Computed values

Within r2SCAN+rVV10, the ligand transfer F* + SiCl(CH3)3 → Cl* + SiF(CH3)3, which hands Cl to a top Zr atom (originally bonded to 5 F and 3 O) on fluorinated monoclinic ZrO2(-111), with 18.0 F per nm² (1.33 nm² cell) (remark: the starting site has a lower form; the surface is metastable, as it has a lower form) is found to have a Cl-Zr separation at the saddle point (bond formed in the reaction) of 2.63 Å, a Si-F separation at the saddle point (bond formed in the reaction) of 1.94 Å, a r(Si-Cl) at the TS, bond broken of 2.57 Å, a r(F-Zr) at the TS, bond broken of 2.06 Å and a lower bound on the magnitude of the transition-state imaginary frequency of 151 cm-1.
Within HSE06//r2SCAN+rVV10, the removal of one surface atom as GaH(g) on GaAs(110) slab, initially bare, with H surface coverage of 5.9 atoms per square nanometre (surface unit cell of 1.35 nm²) (remark: not checked against measurements; an upper bound) is found to have a minimum removal energy over the sites sampled, any ligands coming from the surface of 3.45 eV.
The recoil ejection of HfF5 from the surface of reconstructed bare m-HfO2 (001), with O swapped for 2 F at 8.5 nm⁻² (Hf at z_top − 1.57 Å (z_top = highest atom), HfF5 kicked as one unit along the outward normal with its shared ligands, bonded to the surface via 1 Hf-O, 1 Hf-F and 5 F-Hf, A = 1.06 nm², T = 0 K, 9.425 eV recoil, single trajectory, fragment = kicked atoms + ligands that went with them − any that came off) was studied in r2SCAN molecular dynamics (remark: may be off, as the trajectory didn't conserve energy well), where its E_kin,n of the outgoing fragment at 328.64 fs equals 0.69 eV and its E_kin,n of the outgoing fragment at 367.64 fs equals 0.66 eV.
Within r²SCAN, an O atom (bonded to 2 In and 1 Ga; 3.82 Å from the defect) at interstitial H (charge -1; as H on metal; nearest metals Ga at 1.7 Å, In at 1.8 Å, Zn at 3.0 Å, In at 3.0 Å and Zn at 3.1 Å) in non-crystalline In–Ga–Zn oxide with [In]:[Ga]:[Zn] = 2:1:2 (remark: not checked against measurements; a learned potential made the glass; usually not the lowest form at this charge; includes a lasting rearrangement of the glass; without the cell's charged background, about 0.2 eV higher per unit of positive charge; with the core hole its sign may differ) is found to have an initial-state ΔBE(O 1s) vs. the O mean in the defect-free film of 0.15 eV and an O 1s binding energy shift in the initial-state approximation, relative to the same atom without the defect of 0.16 eV.
Interstitial Cl in alpha-NbO2 (I41/a) was studied in HSE06 (remark: this charge state isn't settled), where its nearest-neighbour Cl–O distance, charge state +1 equals 2.37 Å and its nearest-neighbour Cl–O distance, charge state -1 equals 2.36 Å.
AlH(CH3)2* → AlH(CH3)* + CH3* on CH3-precovered (8.6 nm⁻²) Al/Sc-terminated Al3Sc(111) (1.16 nm² surface supercell) was studied in rev-vdW-DF2 (remark: this method missed its lab check on clean surfaces' barriers; it binds differently on the clean surface), where its ETS(covered) − ETS(clean), both relative to the gas phase equals 2.09 eV.
substitutional Mn on the B site (Mn_B) in freestanding monolayer h-BN was studied in dielectric-dependent range-separated hybrid r2SCAN (remark: the conduction band edge is a weakly bound state; such values missed their lab check), where its donor ionization energy (0/+) equals 5.94 eV and its (-/0) defect level below the bottom of the conduction band equals 3.20 eV.
an O vacancy with added 2 H near the interface of SiO2 on Si(001) (model 2) (0.2 Å into the amorphous SiO2 from interface 1) was studied in HSE06 (remark: one site in one model), where its net spin magnetic moment in charge state +2 equals 0.00 μ_B.
nitrogen vacancy near the interface of silicon (111) with Si3N4 (interface 1, depth 4.5 Å into a-Si3N4, 3 silicon neighbors) was studied in HSE06 (remark: one site in one model; this method missed its lab check; includes rebonding), where its ΔQ (+1/-1) equals 8.6 amu^½ Å.
Within PBEsol on HSE06 geometries, Mg on Ga's site next to Zn on Ga's site in beta-Ga2O3 (C2/m) (charge -1, spin 1/2, on the Ga site with 4 O at a mean 1.84 Å and the Ga site with 6 O at a mean 2.00 Å, about C1 symmetry, nucleus: Mg with 6 O at 2.01 to 2.14 Å, part of the defect, 2.07 Å from the atom with the most spin) (remark: the isotropic part lacks core polarization) is found to have a ²⁵Mg Fermi contact term a_iso of 1.94 MHz and a b(²⁵Mg) = (A∥ − a)/2 of -0.18 MHz.
Within LDA, perovskite CaTiO3 with 4 Na for Ca and 4 Nb for Ti in 8 formula units (one quasi-random cell, stress-free, space group P1, pseudocubic axes a ≤ b ≤ c) (remark: the same calculation in r2SCAN+rVV10 missed its lab check; the perovskite cell's tilts and polarity may come from its cation order; the cell is polar, so this may be a frozen ferroelectric's response) is found to have an ω_soft (E ∥ a) of 84 cm-1, a soft-mode frequency along the b axis of 66 cm-1, a soft-mode wavenumber along c of 110 cm-1, a soft-mode share of the a-axis lattice permittivity of 0.14, a relative weight of the soft mode in the phonon part of the permittivity (E ∥ b) of 0.21 and a fraction of the c-axis ionic permittivity due to the soft mode of 0.31.
Within PBEsol, palladium at the Σ19 (116)[1-10] symmetric tilt boundary of body-centered cubic Mo (area per solute atom of 0.61 nm²) (remark: the same calculation in r2SCAN missed its lab check) is found to have a segregation energy at the most stable site, relative to a substitutional site in bulk Mo (negative = favorable segregation) of -1.38 eV.
Within harmonic transition-state theory on RPBE//rev-vdW-DF2, dissociation of adsorbed Ni(CH2CHCH2)2 into Ni(CH2CHCH2)(CH2CHCH)* and H* on Ni-terminated δ-Ni2Si(100) (lattice parameters b < a < c) bearing 13.4 Si atoms per nm² (1.05 nm² surface supercell) (remark: the surface itself rearranges; may be too fast, as any rise to the separated fragments isn't counted) is found to have a 200 °C forward rate constant, log10(k/s⁻¹) of 0.3, a 300 °C forward rate constant, log10(k/s⁻¹) of 2.6, a 400 °C forward rate constant, log10(k/s⁻¹) of 4.2 and a base-10 logarithm of the reactive sticking coefficient at 300 °C of -0.3.
the aqueous cleavage of the Si-Si bond of SiH(OSiH3)(SiH3)-SiH3 (a cluster model of silicon's native oxide) by acid hydrolysis with H3O⁺ (3 additional explicit water molecules, 1 M etchant, direct pathway without adduct formation) was studied in ωB97M-V/SMD//B3LYP-D4 (remark: this method missed its lab check; probably too high, as the hydronium must stay beside the bond), where its Gibbs energy change ΔG for forming the prereaction complex from the separated reactants at 25 °C equals 42.3 kJ/mol, its Gibbs energy of activation Δ‡G at 25 °C referenced to the separated reactants (Si–O bond making, Si–Si bond breaking, 2 hydrogen transfers) equals 163.1 kJ/mol and its ΔGPC relative to isolated reactants (T = 25 °C) equals -51.8 kJ/mol.
Within optB88-vdW//rev-vdW-DF2, CH3OH* dissociation to CH3O* + H* on CO/Ru(10-15) with 8.9 CO species/nm² (1.35 nm² surface supercell) (remark: the same calculation in rev-vdW-DF2 missed its lab check on clean surfaces' barriers; the layer rearranges into a higher form than its reference, and a lower one may exist; the search may have missed a lower arrangement of the layer) is found to have an activation barrier relative to the adsorbed reactant of 0.62 eV, an Ea,rev (from separately adsorbed products) of 0.99 eV and an ETS(covered) − ETS(clean), both relative to the gas phase of 0.25 eV.
Within r²SCAN, an O atom (bonded to 1 In, 1 Ga and 2 Zn; 2.75 Å from the defect) at an O vacancy with one H 2.1 Å away (charge -1; as H on metal; the missing O was bonded to 1 Ga and 2 Zn; the metals nearest to the vacant site are Zn at 1.4 Å, Ga at 1.6 Å, Zn at 2.8 Å, Zn at 3.4 Å and Zn at 3.6 Å) in amorphous InGaZnO4 (remark: not checked against measurements; a learned potential made the glass; metals trap two of the electrons, and in HSE06 such forms are almost never as stable as charge +1; without the cell's charged background, about 0.2 eV higher per unit of positive charge; with the core hole its sign may differ) is found to have an initial-state ΔBE(O 1s) vs. the O mean in the defect-free film of 0.33 eV and an O 1s binding energy shift in the initial-state approximation, relative to the same atom without the defect of -0.21 eV.
Within HSE06, B on Ge's site next to a vacancy of Ge in zinc-blende SiGe (F-43m) (an ordered alloy, net spin 1 μB at charge 0 and 0 μB at charge -1) (remark: the same atoms are lower as another defect; the spin is unsure) is found to have a ΔQ (0/-1) of 5.15 amu^½ Å and a max. atomic displacement, 0/-1 of 0.51 Å.
ZrCpCl3 adsorbed on Al-terminated D023-ZrAl3(110) was studied in detailed balance with unit sticking on optB88-vdW//rev-vdW-DF2 (remark: the same calculation in rev-vdW-DF2 missed its lab check on binding energies), where its desorption rate constant at 200 °C, log10(k/s⁻¹) equals 1.5, its desorption rate constant at 300 °C, log10(k/s⁻¹) equals 4.4 and its desorption rate constant at 400 °C, log10(k/s⁻¹) equals 6.4.
the abstraction RhCl(CO)2(g) + GeH3(g) → Rh(CO)2(g) + GeH3Cl(g) was studied in transition-state theory with Eckart tunneling on PBE0-D3(BJ)//ωB97X-D3(BJ) (remark: not checked against measurements; in ωB97M-V at 300 °C it's limited by collisions, so only an upper bound; overstated, as the saddle lies below the reactants), where its base-10 logarithm of the limiting high-pressure rate constant k∞ in cm³ molecule⁻¹ s⁻¹ at 100 °C equals -9.5, its base-10 logarithm of the limiting high-pressure rate constant k∞ in cm³ molecule⁻¹ s⁻¹ at 200 °C equals -9.5, its base-10 logarithm of the limiting high-pressure rate constant k∞ in cm³ molecule⁻¹ s⁻¹ at 300 °C equals -9.4 and its base-10 logarithm of the limiting high-pressure rate constant k∞ in cm³ molecule⁻¹ s⁻¹ at 400 °C equals -9.4.
the gas-phase ion-pair formation e⁻ + FeCpEt(CO)2 → FeEt(CO)2⁺ + Cp⁻ + e⁻ was studied in PBE0-D3(BJ)//ωB97X-D3(BJ) (remark: not checked against measurements), where its thermochemical threshold at 0 K equals 8.35 eV.
Within RPBE on r2SCAN+rVV10 geometries, one Zr atom on free-standing pristine monolayer InSe (remark: the same calculation in r2SCAN+rVV10 missed its lab check; a lower state that displaces an atom of the sheet isn't counted) is found to have an adsorption energy at the most stable site, relative to the isolated atom (positive = bound) of 3.37 eV.
Within r2SCAN with HSE06 band edges, interstitial boron (B(i)) in ordered Ga0.25Al0.75P (P-43m) (chemically ordered alloy) (remark: a lower state may be missing; a charge may not be stable) is found to have a (0/+) defect level above the top of the valence band of 1.70 eV, a donor ionization energy (0/+) of 0.61 eV, an acceptor ionization energy (-/0) of 1.91 eV and a (-/0) defect level below the bottom of the conduction band of 0.40 eV.
Within r²SCAN, a Ga atom (bonded to 4 O; 3.60 Å from the defect) at interstitial H (charge -1; as a hydroxyl; nearest metals Ga at 2.2 Å, Ga at 2.7 Å, Ga at 2.7 Å, Ga at 2.8 Å and In at 3.0 Å) in non-crystalline In–Ga–Zn oxide with [In]:[Ga]:[Zn] = 1:4:1 (remark: such values missed their lab check; a learned potential made the glass; metals trap two of the electrons, and in HSE06 such forms are almost never as stable as charge +1; includes a lasting rearrangement of the glass; the sign means little, as η is near 1) is found to have a ⁷¹Ga C_Q of 7.7 MHz and an EFG tensor asymmetry of 0.90.
the C54 TiSi2(001)/3C-SiC(111) (Si-terminated) coincidence interface with Mo at a substitutional Ti site (lowest-energy site, 1 solute per 0.59 nm², 3:7 surface-cell match, 10.7° rotation, SiC strained 1.6% and 1%, a < b < c setting) was studied in r²SCAN (remark: an idealized interface, with no sites tried inside the SiC), where its smallest Mo-Si spacing around the Mo solute equals 2.48 Å, its smallest Mo-Ti spacing around the Mo solute equals 2.92 Å, its Mo solute charge from Bader analysis equals 0.11 e and its Voronoi atomic volume of segregated Mo equals 14.0 Å³.